Calculated properties

[DFT-LDA] BaZrO3 perovskite with 1 Mg on Zr sites and 1 oxygen vacancy per 8 f.u., lowest arrangement found, stress-free, space group Cm, pseudocubic axes a ≤ b ≤ c (remark: not checked against measurements; functionals disagree on whether it's polar; the cell is polar, so this may be a frozen ferroelectric's response; includes local shifts around the defects): P_ionic from formal oxidation states = 5.1 μC cm⁻²
[r²SCAN+rVV10] (Zn, Nb) co-doped CaTiO3 perovskite (1 Zn and 2 Nb on Ti sites per 8 f.u.), lowest arrangement found, stress-free, space group P1, pseudocubic axes a ≤ b ≤ c (remark: not checked against measurements; the cell is polar, so this may be a frozen ferroelectric's response; includes local shifts around the defects): P_ionic from formal oxidation states = 4.9 μC cm⁻²
[r²SCAN+rVV10] rutile TiO2 supercell (16 formula units) with 1 La and 1 V substituting for Ti atoms, lowest arrangement found, stress-free, space group P1, the ideal rutile cell's axes a ≤ b (remark: not checked against measurements; the rutile cell is partly reconstructed; the rutile cell can't hold a distortion that may lower it; the cell is polar, so this may be a frozen ferroelectric's response; undoped rutile TiO2 comes out much too soft; includes local shifts around the defects): P_ionic from formal oxidation states = 6.2 μC cm⁻²
[GGA-PBEsol] perovskite BaTiO3:Y,Al (2 Y_Ba + 2 Al_Ti per 8 f.u.), one quasi-random cell, stress-free, space group Cm, pseudocubic axes a ≤ b ≤ c (remark: not checked against measurements; the cell is polar, so this may be a frozen ferroelectric's response; its symmetry isn't settled; includes local shifts around the defects): P_ionic from formal oxidation states = 27.7 μC cm⁻²
[DFT-LDA] anatase TiO2:Nd,F (1 Nd replacing Ti, 1 F replacing O, 16-formula-unit cell), lowest arrangement found, stress-free, space group P1, the ideal anatase cell's axes a ≤ b (remark: not checked against measurements; the cell is polar, so this may be a frozen ferroelectric's response; includes local shifts around the defects): P_ionic from formal oxidation states = 3.2 μC cm⁻²
[r²SCAN+rVV10] perovskite KTaO3, (110) film at +2% biaxial strain, space group Cmm2, pseudocubic axes a ≤ b (remark: not checked against measurements; the cell is polar, so this may be a frozen ferroelectric's response; the soft mode is very sensitive to the pseudopotentials): P_ionic from formal oxidation states = 14.6 μC cm⁻²
[GGA-PBEsol] CaTiO3 perovskite with 1 W on Ti sites and 1 calcium vacancy per 8 f.u., lowest arrangement found, stress-free, space group P1, pseudocubic axes a ≤ b ≤ c (remark: not checked against measurements; the perovskite cell's tilts and polarity may come from its cation order; the cell is polar, so this may be a frozen ferroelectric's response; includes local shifts around the defects): P_ionic from formal oxidation states = 12.9 μC cm⁻²
[r²SCAN+rVV10] perovskite SrTiO3:Ca,Hf (4 Ca_Sr + 4 Hf_Ti per 8 f.u.), one quasi-random cell, stress-free, space group P1, pseudocubic axes a ≤ b ≤ c (remark: not checked against measurements; the perovskite cell's tilts and polarity may come from its cation order; the cell is polar, so this may be a frozen ferroelectric's response; omits the quantum motion that keeps real SrTiO3 non-polar; includes local shifts around the defects): P_ionic from formal oxidation states = 8.5 μC cm⁻²
[GGA-PBEsol] (001) BaTiO3/BaZrO3 perovskite SL, 3 and 1 cation planes in turn, stress-free, space group Pmc21, pseudocubic axes a ≤ b (remark: not checked against measurements; the cell is polar, so this may be a frozen ferroelectric's response): P_ionic from formal oxidation states = 22.7 μC cm⁻²
[DFT-LDA] rutile TiO2 codoped with 1 Sc_Ti and 1 P_Ti per 16 f.u., lowest arrangement found, stress-free, space group Fmmm, the ideal rutile cell's axes a ≤ b (remark: not checked against measurements; functionals disagree on whether it's polar; undoped rutile TiO2 comes out much too soft; includes local shifts around the defects): P_ionic from formal oxidation states = 0.0 μC cm⁻²
[r²SCAN+rVV10] Sc-substituted rutile TiO2 (8-f.u. supercell, 2 Sc_Ti, 1 oxygen vacancy), lowest arrangement found, (110) film clamped to the lattice of RuO2, space group Imm2, the ideal rutile cell's axes a ≤ b (remark: not checked against measurements; for one orientation of the dopants; the film keeps a shear from its dopants' order; undoped rutile TiO2 comes out much too soft; includes local shifts around the defects): P_ionic from formal oxidation states = 12.0 μC cm⁻²
[r²SCAN+rVV10] perovskite-type BaTiO3 in which lead replaces 4 of the barium atoms in 8 formula units, one quasi-random cell, stress-free, space group P42mc, pseudocubic axes a ≤ b ≤ c (remark: not checked against measurements; the cell is polar, so this may be a frozen ferroelectric's response; includes local shifts around the defects): P_ionic from formal oxidation states = 39.9 μC cm⁻²